Simulation summary

crystal & space group & system & functional & mean distance to the nearest neighbour [Å] & shortest distance from Nb to its first shell of neighbours [Å] & longest distance from Nb to its first shell of neighbours [Å] \\
\hline
TaNbO5 & Pm & +1.6% biaxial strain in the (001) plane, other dimensions held & GGA-PBEsol & 1.946 & 1.880 & 2.242 \\